{"formula": "m-zirconia", "case": "Y on the Zr site, overall spin moment 2 μB when the defect charge is +1, 1 μB when it is 0, metastable arrangement when it is 0", "xc": "HSE", "remark": "the same atoms are lower as another defect", "configuration coordinate displacement ΔQ for the +1/0 transition [amu^½ Å]": 2.75, "maximum atomic displacement between charge states +1 and 0 [angstrom]": 0.18}
{"formula": "sapphire (alumina)", "case": "defect pair of a vacant O site and C on the O site, spin magnetic moments of 1 and 0 μB in charge states +3 and +2, respectively", "xc": "DD-r2SCAN", "remark": "it has rearranged away from the named sites; one charge is never the lowest (negative U)", "configuration coordinate displacement ΔQ for the +3/+2 transition [amu^½ Å]": 1.73, "maximum atomic displacement between charge states +3 and +2 [angstrom]": 0.22}
{"formula": "beta-gallium oxide", "case": "Na on the Ga site, Ga site with 6 O ligands, mean bond length 2.00 Å, net spin moment 1 μB when the charge is +1 and 0 μB when it is 0", "xc": "DD-r2SCAN", "configuration coordinate displacement ΔQ for the +1/0 transition [amu^½ Å]": 2.88, "maximum atomic displacement between charge states +1 and 0 [angstrom]": 0.21}
{"formula": "alpha-quartz silica", "case": "defect pair of Sn on the Si site and Al on the Si site, overall spin moment 2 μB when the defect charge is +1, 1 μB when it is 0, metastable arrangement when it is 0", "xc": "DD-r2SCAN", "configuration coordinate displacement ΔQ for the +1/0 transition [amu^½ Å]": 3.42, "maximum atomic displacement between charge states +1 and 0 [angstrom]": 0.22}
{"formula": "m-hafnium oxide", "case": "defect pair of H at an interstitial site and Ta on the Hf site, overall spin moment 1 μB when the defect charge is -1, 2 μB when it is -2, metastable arrangement when it is -1", "xc": "DD-r2SCAN", "remark": "the pair isn't bound at some charges", "configuration coordinate displacement ΔQ for the -1/-2 transition [amu^½ Å]": 1.79, "maximum atomic displacement between charge states -1 and -2 [angstrom]": 0.15}
{"formula": "silicon (Si)", "case": "defect pair of a substitutional S dopant and a substitutional Ga dopant, spin magnetic moments of 0 and 1 μB in charge states +1 and 0, respectively", "xc": "DD-r2SCAN", "configuration coordinate displacement ΔQ for the +1/0 transition [amu^½ Å]": 0.94, "maximum atomic displacement between charge states +1 and 0 [angstrom]": 0.07}
{"formula": "gallium nitride (GaN)", "case": "defect pair of a vacant Ga site and P on the N site, spin magnetic moments of 1 and 0 μB in charge states 0 and -1, respectively", "xc": "r²SCAN", "remark": "the same atoms are lower as another defect; it has rearranged away from the named sites; one charge would lose its carrier to a band", "configuration coordinate displacement ΔQ for the 0/-1 transition [amu^½ Å]": 9.51, "maximum atomic displacement between charge states 0 and -1 [angstrom]": 1.11}
{"formula": "4H-silicon carbide", "sg": "#186", "case": "defect pair of Cl on the C site and As on the Si site, C(h) and Si(h) sites, total moment 0 μB at q = +2 and 1 μB at q = +1, metastable geometry at q = +2", "xc": "DD-r2SCAN", "remark": "depends on the cell's size", "configuration coordinate displacement ΔQ for the +2/+1 transition [amu^½ Å]": 1.47, "maximum atomic displacement between charge states +2 and +1 [angstrom]": 0.25}
{"formula": "beta-silicon nitride", "case": "Tc on the Si site, spin magnetic moments of 3 and 2 μB in charge states -4 and -5, respectively", "xc": "r²SCAN", "remark": "one charge is never the lowest (negative U); an unsure charge correction", "configuration coordinate displacement ΔQ for the -4/-5 transition [amu^½ Å]": 1.52, "maximum atomic displacement between charge states -4 and -5 [angstrom]": 0.14}
{"formula": "aluminum nitride (AlN)", "case": "Pd on the Al site, spin magnetic moments of 3 and 2 μB in charge states 0 and -1, respectively", "xc": "HISS", "configuration coordinate displacement ΔQ for the 0/-1 transition [amu^½ Å]": 0.88, "maximum atomic displacement between charge states 0 and -1 [angstrom]": 0.13}
{"formula": "wurtzite ZnO", "sg": "P63mc", "case": "C on O's site, net spin 1 μB at charge +3 and 0 μB at charge +2, in a metastable form at charge +3", "xc": "HISS", "remark": "one charge is never the lowest (negative U)", "configuration coordinate displacement ΔQ for the +3/+2 transition [amu^½ Å]": 6.07, "maximum atomic displacement between charge states +3 and +2 [angstrom]": 0.35}